First-principles data

With SevenNet-l3i5 (machine-learned potential), we obtain for a (110)-oriented AlAu2Zr surface (#225) (9.3 Å slab) a γ_surf of 1.0 J/m2.
With r2SCAN-L, we obtain for Co incorporated on the Cu sublattice (CoCu) in Al3Cu2La (#191) (on 1 of 18 sublattice sites) a DOS near E_F (about ±0.4 eV) of 0.346 states/eV per atom.
With PBEsol, we obtain for Ca2Se3SiTe (#38) a mean shortest distance from Te to any other atom of 2.722 Å.
Calculations on a (11-20) film of SrPdSb (about 9 Å thick (on the ordered crystal's own axes), with P for the outermost Sb) with BLYP yield a DOS near E_F (about ±0.2 eV) of 0.774 states/eV per atom.
Calculations on the (001) surface of ScZrZn3 (Cmcm) (8.5 Å film) with SG4 (remark: doubtful: it includes the strain energy of another functional's geometry) yield a γ_surf of 1.8 J/m2.
Calculations on neutral interstitial Mn (Mn_i) in MnO4W (#63) (36 atoms/cell) with PBEsol (remark: not the ground state) yield a total spin moment per cell of 33 μB and a largest atomic spin magnetic moment of 4.130 μB.
With HSE03, we obtain for a (11-20)-oriented CMo2Ta surface (#194) (7.5 Å slab) a DOS near E_F (about ±0.2 eV) of 0.632 states/eV per atom.
Calculations on AlPd2Sc4 (#166) with r2SCAN yield a DOS near E_F (about ±0.2 eV) of 0.735 states/eV per atom.
With HSE06, we obtain for a (010)-oriented CaCuIn2 surface (#63) (5.3 Å slab) (remark: doubtful: the average over energy may be far from the value at the Fermi level itself, and can even change the other way) a DOS near E_F (about ±0.2 eV) of 0.439 states/eV per atom.
Calculations on Ag2Cl6Rh (#148) with rVV10 yield a DOS near E_F (about ±0.2 eV) of 1.127 states/eV per atom, a G_H of 8.03 GPa, an E_Hill of 21.99 GPa, a single-crystal elastic constant C11 of 53.45 GPa, a single-crystal elastic constant C12 of 37.05 GPa and a single-crystal elastic constant C13 of 16.68 GPa.
Calculations on Bi incorporated on the Cd sublattice (BiCd) (next to 3 S and 1 Se) in Cd3MgS3Se (#1) (on 1 of 12 sublattice sites) with MACE-MPA-0 (machine-learned potential) yield a substitution energy E_sub of 1.6 eV.
With vdW-DF2, we obtain for the (010) surface of GaAlS3 (Pnma) (5.3 Å film) (remark: doubtful: it includes the strain energy of another functional's geometry) a γ_surf of 0.3 J/m2.